DFT results

According to r²SCAN, an O vacancy with added Se near the interface of amorphous SiO2 on amorphous InGaZnO4 (model 2) (1.2 Å into the amorphous InGaZnO4 from interface 1) (remark: one site in one model; a metastable level in HSE06; the glass itself may hold the carrier; includes a wider rearrangement of the stack; its depth differs with its charge; the same calculation in HSE06 missed its lab check) has a transition level above valence band of amorphous InGaZnO4 (+2/+1) of 1.11 eV.
At the r²SCAN level, V_O with 2 N substituting for 2 adjacent O, near the amorphous Al2O3/amorphous InGaZnO4 interface (within non-crystalline Al2O3, 2.0 Å from interface no. 1) (remark: one site in one model; the glass itself may hold the carrier; includes a wider rearrangement of the stack; the same calculation in HSE06 missed its lab check) shows a transition level above valence band of amorphous InGaZnO4 (+3/+1) of 0.72 eV.